We ran r2SCAN+rVV10 on GeTaTe<sub>6</sub> [C2/m] and found that its Ge 4s PDOS at E<sub>F</sub> (states/eV/Ge atom) is 0.093, its Ge 4p PDOS at E<sub>F</sub> (states/eV/Ge atom) is 0.12, its Ta 5d PDOS at E<sub>F</sub> (states/eV/Ta atom) is 0.57, its Te 5s PDOS at E<sub>F</sub> (states/eV/Te atom) is 0.014 and its Te 5p PDOS at E<sub>F</sub> (states/eV/Te atom) is 0.39.

We ran DFT (r2SCAN) on SrAu<sub>4</sub>In<sub>4</sub> [P4<sub>2</sub>/nmc] and found that its Sr 4d PDOS at E<sub>F</sub> (states/eV/Sr atom) is 0.46, its Au 5d PDOS at E<sub>F</sub> (states/eV/Au atom) is 0.075, its In 5s PDOS at E<sub>F</sub> (states/eV/In atom) is 0.11 and its In 5p PDOS at E<sub>F</sub> (states/eV/In atom) is 0.43.

When HfSiAs [P4/nmm] is calculated with DFT (r2SCAN), the Hf 5d PDOS at E<sub>F</sub> (states/eV/Hf atom) is 0.38, the Si 3p PDOS at E<sub>F</sub> (states/eV/Si atom) is 0.18, the As 4s PDOS at E<sub>F</sub> (states/eV/As atom) is 0.015 and the As 4p PDOS at E<sub>F</sub> (states/eV/As atom) is 0.27.

When CrMnRu4Ga2 [P4/mmm] is calculated with DFT (r2SCAN), the Cr 3d PDOS at E<sub>F</sub> (states/eV/Cr atom) is 1.47, the Mn 3d PDOS at E<sub>F</sub> (states/eV/Mn atom) is 0.23, the Ru 4d PDOS at E<sub>F</sub> (states/eV/Ru atom) is 0.92, the Ga 4s PDOS at E<sub>F</sub> (states/eV/Ga atom) is 0.028 and the Ga 4p PDOS at E<sub>F</sub> (states/eV/Ga atom) is 0.16.

When Mg4Co7P6 [Im-3m] is calculated with DFT (r2SCAN), the Co 3d PDOS at E<sub>F</sub> (states/eV/Co atom) is 0.53 and the P 3p PDOS at E<sub>F</sub> (states/eV/P atom) is 0.14.

We ran DFT (r2SCAN) on MnFe<sub>3</sub> [Imm2] and found that its Mn 3d PDOS at E<sub>F</sub> (states/eV/Mn atom) is 0.31 and its Fe 3d PDOS at E<sub>F</sub> (states/eV/Fe atom) is 0.57.

We ran DFT (r2SCAN) on Y<sub>2</sub>Cu<sub>2</sub>Al<sub>3</sub> [C2/m] and found that its Y 4d PDOS at E<sub>F</sub> (states/eV/Y atom) is 0.71, its Cu 3d PDOS at E<sub>F</sub> (states/eV/Cu atom) is 0.083 and its Al 3p PDOS at E<sub>F</sub> (states/eV/Al atom) is 0.30.

We ran DFT (r2SCAN) on Co<sub>2</sub>PdSe<sub>4</sub> [Fd-3m] and found that its Co 3d PDOS at E<sub>F</sub> (states/eV/Co atom) is 0.50, its Pd 4d PDOS at E<sub>F</sub> (states/eV/Pd atom) is 0.53 and its Se 4p PDOS at E<sub>F</sub> (states/eV/Se atom) is 0.36.

When HfZrCoSi<sub>2</sub> [C2/m] is calculated with DFT (r2SCAN), the Hf 5d PDOS at E<sub>F</sub> (states/eV/Hf atom) is 0.49, the Zr 4d PDOS at E<sub>F</sub> (states/eV/Zr atom) is 0.48, the Co 3d PDOS at E<sub>F</sub> (states/eV/Co atom) is 0.51 and the Si 3p PDOS at E<sub>F</sub> (states/eV/Si atom) is 0.10.

When Ni<sub>2</sub>GeP [Pbcm] is calculated with DFT (r2SCAN), the Ni 3d PDOS at E<sub>F</sub> (states/eV/Ni atom) is 0.53, the Ge 4s PDOS at E<sub>F</sub> (states/eV/Ge atom) is 0.059, the Ge 4p PDOS at E<sub>F</sub> (states/eV/Ge atom) is 0.33 and the P 3p PDOS at E<sub>F</sub> (states/eV/P atom) is 0.35.

We ran r2SCAN+U+rVV10 on Rb<sub>3</sub>Cu<sub>2</sub>MnBr<sub>8</sub> [P-3m1] and found that its Cu 3d PDOS at E<sub>F</sub> (states/eV/Cu atom) is 1.15, its Mn 3d PDOS at E<sub>F</sub> (states/eV/Mn atom) is 0.16 and its Br 4p PDOS at E<sub>F</sub> (states/eV/Br atom) is 0.24.

We ran DFT (r2SCAN) on Hf<sub>2</sub>Pd<sub>4</sub>Au<sub>3</sub> [C2/m] and found that its Hf 5d PDOS at E<sub>F</sub> (states/eV/Hf atom) is 0.71, its Pd 4d PDOS at E<sub>F</sub> (states/eV/Pd atom) is 0.16 and its Au 5d PDOS at E<sub>F</sub> (states/eV/Au atom) is 0.073.

When Ni<sub>5</sub>Cu<sub>7</sub> [Cmmm] is calculated with DFT (r2SCAN), the Ni 3d PDOS at E<sub>F</sub> (states/eV/Ni atom) is 1.12 and the Cu 3d PDOS at E<sub>F</sub> (states/eV/Cu atom) is 0.13.

When Ti8Mo2Rh [C2/m] is calculated with DFT (r2SCAN), the Ti 3d PDOS at E<sub>F</sub> (states/eV/Ti atom) is 0.98, the Mo 4d PDOS at E<sub>F</sub> (states/eV/Mo atom) is 0.53 and the Rh 4d PDOS at E<sub>F</sub> (states/eV/Rh atom) is 0.17.

We ran DFT (r2SCAN) on Zr<sub>6</sub>Cu<sub>5</sub>Ga [Immm] and found that its Zr 4d PDOS at E<sub>F</sub> (states/eV/Zr atom) is 1.03, its Cu 3d PDOS at E<sub>F</sub> (states/eV/Cu atom) is 0.16, its Ga 4s PDOS at E<sub>F</sub> (states/eV/Ga atom) is 0.015 and its Ga 4p PDOS at E<sub>F</sub> (states/eV/Ga atom) is 0.48.

When Sc5Pt3 [P63/mcm] is calculated with DFT (r2SCAN), the Sc 3d PDOS at E<sub>F</sub> (states/eV/Sc atom) is 1.02 and the Pt 5d PDOS at E<sub>F</sub> (states/eV/Pt atom) is 0.12.